| crystal | space group | system | method | remark | isotropic ³¹P hyperfine coupling a [MHz] | axial ³¹P hyperfine coupling b (A∥ = a + 2b) [MHz] |
|---|---|---|---|---|---|---|
| Ga1 P1 | - | Cr(Ga), charge 0, spin 3/2, about C3v symmetry, nucleus: P with 4 Ga at 2.35 to 2.36 Å, 5.9 Å from the atom with the most spin, mean of 3 alike | PBEsol on HSE06 geometries | the isotropic part lacks core polarization; in a test radical the isotropic part was over 25% off the all-electron value | 10.6 | 0.63 |
| zinc-blende InP | F-43m | Si on In's site next to interstitial H, charge +1, spin 1/2, about C3v symmetry, nucleus: P with 1 Si at 2.27 Å and 3 In at 2.60 to 2.64 Å, 4.43 Å from the atom with the most spin, mean of 3 alike | r2SCAN on HSE06 geometries | this charge is never the stable one; the isotropic part lacks core polarization | 36.7 | 10.5 |
| 4H-SiC | P63mc, #186 | nearest-neighbor P(C)–O(i) pair, 4H polytype, charge 0, spin 1/2, on the quasi-cubic site of C, about C1 symmetry, nucleus: P with 1 O at 1.56 Å and 3 Si at 2.11 to 2.14 Å, part of the defect, 2.91 Å from the atom with the most spin | PBEsol on HSE06 geometries | this charge is never the stable one; probably depends on the cell's size; sensitive to the k-mesh; the isotropic part lacks core polarization; in a test radical the isotropic part was over 25% off the all-electron value | 141 | 16.9 |